DFT results

## Pt2Pd2Ag in C2/m
DFT-r2SCAN results
mean density of states in a window of roughly ±0.4 eV centred on EF: 1.339 states/eV per atom
highest zone-center phonon frequency of the computed cell: 208.9 cm⁻¹

## ZrTi3N2 in Imma, #74
HSE12+SOC results
mean density of states in a window of roughly ±0.4 eV centred on EF: 0.314 states/eV per atom

## HfZr5N6 in P-6m2, #187
DFT-r2SCAN results
mean density of states in a window of roughly ±0.4 eV centred on EF: 0.258 states/eV per atom

## MoWRh4Cu2 in Cmmm, #65
vdW-DF3-opt1 results
mean density of states in a window of roughly ±0.4 eV centred on EF: 0.574 states/eV per atom
alloy formation enthalpy from the I4/mmm parent compounds WRh2Cu and MoRh2Cu: -0.150 meV/atom

## Sb3Al3N2As4 in P3m1
DFT-PBEsol results
mean density of states in a window of roughly ±0.4 eV centred on EF: 0.345 states/eV per atom

## La3YC8 in Immm, #71
DFT-PBEsol results
mean density of states in a window of roughly ±0.4 eV centred on EF: 0.323 states/eV per atom
Hill-averaged shear modulus GH: 36.64 GPa
Hill-averaged Young's modulus: 98.55 GPa
highest zone-center phonon frequency of the computed cell: 1658 cm⁻¹
alloy formation enthalpy from the I4/mmm parent compounds YC2 and LaC2: 23.89 meV/atom
polycrystalline Poisson's ratio ν (Hill average): 0.345

## Ca4IrRhAg2N2 in I4/mmm
rSCAN results
mean density of states in a window of roughly ±0.4 eV centred on EF: 0.372 states/eV per atom

## Mg4Au4Cd3Ga in P-43m
TM results
remark: doubtful
mean density of states in a window of roughly ±0.4 eV centred on EF: 0.435 states/eV per atom

## Sc3In2Ga in P4/mmm, #123
DFT-r2SCAN results
mean density of states in a window of roughly ±0.4 eV centred on EF: 0.769 states/eV per atom

## Sr4NiPtCu2P4 in Imm2, +2% biaxial strain in the (001) plane, other dimensions held
r²SCAN+SOC results
remark: doubtful
mean density of states in a window of roughly ±0.4 eV centred on EF: 0.315 states/eV per atom

## Ti2CoN in Cmcm, #63
DFT-HSE06 results
mean density of states in a window of roughly ±0.4 eV centred on EF: 0.488 states/eV per atom
highest zone-center phonon frequency of the computed cell: 595.6 cm⁻¹

## Al6N4PAs in P3m1, #156, on the lattice of Ga6N4PAs
DFT-HSE06 results
mean density of states in a window of roughly ±0.4 eV centred on EF: 0.041 states/eV per atom

## LiAg2Cu2 in Cmcm
DFT-r2SCAN results
mean density of states in a window of roughly ±0.4 eV centred on EF: 0.260 states/eV per atom
highest zone-center phonon frequency of the computed cell: 348.7 cm⁻¹

## ZrWSn2Se6S2 in C2/m, #12
DFT-r2SCAN results
mean density of states in a window of roughly ±0.4 eV centred on EF: 0.406 states/eV per atom
highest zone-center phonon frequency of the computed cell: 315.8 cm⁻¹

## Ag6In in C2/m, #12
vdW-DF2 results
mean density of states in a window of roughly ±0.4 eV centred on EF: 0.304 states/eV per atom

## La5Nb2O12 in C2/m, #12
BEEF-vdW results
remark: doubtful: a missing or small moment may come from starting with too little spin, or none
mean density of states in a window of roughly ±0.4 eV centred on EF: 0.116 states/eV per atom

## Ir2Cu2Pd in C2/m
AM05 results
mean density of states in a window of roughly ±0.4 eV centred on EF: 0.794 states/eV per atom

## YSc2InP in P4/mmm, #123
DFT-PBEsol results
mean density of states in a window of roughly ±0.4 eV centred on EF: 0.494 states/eV per atom
highest zone-center phonon frequency of the computed cell: 494.3 cm⁻¹

## LaZnGe in P-6m2, #187
r²SCAN+SOC results
mean density of states in a window of roughly ±0.4 eV centred on EF: 0.573 states/eV per atom

## LaFeMoC2 in I-4m2, #119
DFT-HSE06 results
mean density of states in a window of roughly ±0.4 eV centred on EF: 0.365 states/eV per atom
highest zone-center phonon frequency of the computed cell: 591.2 cm⁻¹
alloy formation enthalpy from the I4/mmm parent compounds LaFe2C2 and LaMo2C2: 58.22 meV/atom

## CaZn2SiGe in Cmcm, #63
optB88-vdW results
mean density of states in a window of roughly ±0.4 eV centred on EF: 0.252 states/eV per atom

## HfTiVInC in Pmmm, #47
r²SCAN+SOC results
mean density of states in a window of roughly ±0.4 eV centred on EF: 0.662 states/eV per atom

## Ti3WO8 in Immm
DFT-HSE06 results
mean density of states in a window of roughly ±0.4 eV centred on EF: 0.120 states/eV per atom
spin polarization near the Fermi level: 93.98 %
largest local spin magnetic moment μ_spin: 0.803 μB

## TaMnRu2 in P4/mmm, #123
GAM results
mean density of states in a window of roughly ±0.4 eV centred on EF: 0.567 states/eV per atom
spin polarization near the Fermi level: 62.15 %
largest local spin magnetic moment μ_spin: 3.704 μB